DFT results

HSE06+D3 gives LaHBr2 (space group P6_3/mmc) a volume of 24.1 Å³ per atom.
r2SCAN meta-GGA predicts that the (10-12) surface plane of V3GeC2 (space group P6_3/mmc) has a work function of 4.06 eV.
Boltzmann equation in r²SCAN gives wurtsalt ZnZrN2 (space group P3m1) a share of the lattice thermal conductivity that is tunnelling between modes at 300 K by the Boltzmann equation in r2SCAN of 3.00 %, a ratio of the lattice thermal conductivity in r2SCAN at 300 K in the best direction to that in the worst of 1.12, a lattice thermal conductivity in r2SCAN at 300 K in the worst direction of 7.34 W/(m K), a mean width of the phonons, as a share of their frequency, in r2SCAN at 300 K of 3.4 % and a mean lattice thermal conductivity at 300 K by the Boltzmann equation in r2SCAN of 7.94 W/(m K).
r2SCAN meta-GGA gives CaEuTbNbO6 (space group P-1) (remark: without scattering by spins) a lattice thermal conductivity along a at 300 K by the Boltzmann equation in r2SCAN of 2.13 W/(m K), a lattice thermal conductivity along b at 300 K by the Boltzmann equation in r2SCAN of 2.16 W/(m K), a lattice thermal conductivity along c at 300 K by the Boltzmann equation in r2SCAN of 2.29 W/(m K), a mean lattice thermal conductivity with one isotope of each element at 300 K by the Boltzmann equation in r2SCAN of 2.19 W/(m K) and a lattice thermal conductivity in its best direction at 300 K by the Boltzmann equation in r2SCAN of 2.35 W/(m K).
DFT (PBEsol) predicts that HfTaPd6 (space group P4/mmm) has a volume of 15.3 Å³ per atom.
r²SCAN+rVV10 gives In3SbS6 (space group P2_1/m) a bulk modulus of 22 GPa.
r2SCAN meta-GGA predicts that Sr2RuNbO6 (space group I4/m) has a width of the clear window above the lowest plasmon of 0.97 eV, a width of the hyperbolic range of photon energy of 0.00 eV, a chroma C* of 12, a lightness L* of 58, a redness a* of 12 and a yellowness b* of 4.
r²SCAN+rVV10 gives Ce3BiTe2 (space group P-3m1) a volume of 33.8 Å³ per atom.
r²SCAN+rVV10 gives the (101) surface plane of CsHg3Bi (space group Cmcm) a surface energy of 0.39 J/m².
r²SCAN+U gives Cr2O(PO4) (space group C2/c) (remark: without scattering by spins) a lattice thermal conductivity along a at 300 K by the Boltzmann equation in r2SCAN+U of 9.54 W/(m K), a lattice thermal conductivity along b at 300 K by the Boltzmann equation in r2SCAN+U of 5.13 W/(m K), a lattice thermal conductivity along c at 300 K by the Boltzmann equation in r2SCAN+U of 6.44 W/(m K), a lattice thermal conductivity in its best direction at 300 K by the Boltzmann equation in r2SCAN+U of 9.56 W/(m K) and a mean lattice thermal conductivity with one isotope of each element at 300 K by the Boltzmann equation in r2SCAN+U of 6.81 W/(m K).
r2SCAN meta-GGA predicts that Hf2CuGa3 (space group P3m1) has a bulk modulus of 132 GPa.
the Bethe-Salpeter equation for an X-ray absorption spectrum (on r²SCAN's bands) gives SbF3 (space group Ama2) (remark: at one of F's 2 sites) a cross-section at the first peak of the F K edge by the Bethe-Salpeter equation of 1.33 Mb.
r2SCAN meta-GGA gives Sr3MgGeN4 (space group Pnna) a lattice thermal conductivity in its best direction at 300 K by the Boltzmann equation in r2SCAN of 4.06 W/(m K) and a rise in the lattice thermal conductivity in r2SCAN at 300 K with one isotope of each element of 2.1 %.
Boltzmann equation in r²SCAN gives Hg3BeS4 (space group I-42m) a share of the lattice thermal conductivity that is tunnelling between modes at 300 K by the Boltzmann equation in r2SCAN of 31.76 %, a ratio of the best direction's lattice thermal conductivity to the worst's at 300 K by the Boltzmann equation in r2SCAN of 1.27, a lattice thermal conductivity in its worst direction at 300 K by the Boltzmann equation in r2SCAN of 0.51 W/(m K), a mean width of the phonons, as a share of their frequency, at 300 K by the Boltzmann equation in r2SCAN of 7.73 %, a mean lattice thermal conductivity at 300 K by the Boltzmann equation in r2SCAN of 0.60 W/(m K) and a mean lattice thermal conductivity in r2SCAN at 300 K in grains of 20 nm of 0.438 W/(m K).
r²SCAN+rVV10 predicts that calcium trisulfide (space group Aea2) has a formation energy of -1.15 eV per atom.
r2SCAN meta-GGA predicts that Bi2MgTe4 (space group R-3m) has a formation energy of -0.48 eV per atom.
r2SCAN meta-GGA predicts that the (20-21) surface plane of BaRh3Ga2 (space group P6/mmm) has a surface energy of 1.36 J/m².
Boltzmann equation in r²SCAN gives lithium scandate (space group R-3m) a share of the lattice thermal conductivity that is tunnelling between modes at 300 K by the Boltzmann equation in r2SCAN of 10.00 %, a ratio of the best direction's lattice thermal conductivity to the worst's at 300 K by the Boltzmann equation in r2SCAN of 1.65, a lattice thermal conductivity in its worst direction at 300 K by the Boltzmann equation in r2SCAN of 3.65 W/(m K), a mean width of the phonons, as a share of their frequency, at 300 K by the Boltzmann equation in r2SCAN of 6.90 %, a mean lattice thermal conductivity at 300 K by the Boltzmann equation in r2SCAN of 5.24 W/(m K) and a mean lattice thermal conductivity in r2SCAN at 300 K in grains of 20 nm of 3.5 W/(m K).
Boltzmann equation in the hybrid HSE06 predicts that Sr3(BO3)P (space group P6_3/mmc) has a share of the lattice thermal conductivity that is tunnelling between modes in HSE06 at 300 K of 7.05 %, a ratio of the best direction's lattice thermal conductivity to the worst's at 300 K by the Boltzmann equation in HSE06 of 1.02, a lattice thermal conductivity in its worst direction at 300 K by the Boltzmann equation in HSE06 of 2.65 W/(m K), a mean width of the phonons, as a share of their frequency, in HSE06 at 300 K of 2.6 % and a mean lattice thermal conductivity at 300 K by the Boltzmann equation in HSE06 of 2.68 W/(m K).
r2SCAN meta-GGA gives BaZr2O5 (space group Cmcm) a shear modulus of 53 GPa and a Young's modulus of 141 GPa.
Experiment gives Ga2Se3 (phase not stated) an electronic permittivity of 8.9. r2SCAN meta-GGA predicts that beta-gallium(III) selenide has an electronic permittivity by r2SCAN of 7.08.
r²SCAN+U predicts that AgCoF6 (space group P-1) has a bulk modulus of 28 GPa.
r2SCAN meta-GGA gives SrYPd (space group P2_1/c) a bulk modulus of 35 GPa.
r²SCAN+DMFT at 600 K with a fixed double counting, paramagnetic, with an assumed rate for phonons gives Dy2Fe15Co2C (space group C2/m) a resistivity at 600 K by DMFT of 96 μΩ cm.
r2SCAN meta-GGA predicts that Cu2CdSiTeS3 (space group Pmn2_1) (temperature: 300) has a lattice thermal conductivity along c at 300 K by the Boltzmann equation in r2SCAN of 3.61 W/(m K).
r²SCAN+rVV10 predicts that the (10-11) surface plane of BaMg2Sb2 (space group P-3m1) has a surface energy of 0.50 J/m².
r2SCAN meta-GGA predicts that L21 Co2FeAl has a bulk modulus of 205 GPa.
r2SCAN meta-GGA predicts that TbNi3CuB (space group P6/mmm) (remark: 4f moments left out) has a net magnetic moment of 0.00 μB per atom.
DFT (PBEsol) gives zirconium monoboride (space group R-3m) a phonon-limited resistivity at 300 K along the best direction of 11.88 μΩ cm, a ratio of the highest to the lowest resistivity by direction of 4.33, a phonon-limited resistivity at 77 K by Ziman's formula of 1.63 μΩ cm, a rise of the phonon-limited resistivity with temperature at 300 K of 0.408 % per K, a Drude lifetime of the electrons at 300 K of 22.0 fs and a plasma energy in PBEsol of 3.73 eV.
r²SCAN+rVV10 predicts that Tm2GeTe (space group R-3m) has a free path beyond which half of the heat is carried at 300 K by the Boltzmann equation in r2SCAN of 44.4 nm and a share of the heat-carrying phonons' scattering that is by four-phonon collisions at 300 K by the Boltzmann equation in r2SCAN of 11.0 %.
HSE06 hybrid DFT gives GeAs4Te7 (space group P-3m1) a computed least direct gap of 0.64 eV.
r²SCAN+rVV10 predicts that the (010) surface of BaP2 (space group P21/c) has a surface energy of 0.62 J/m².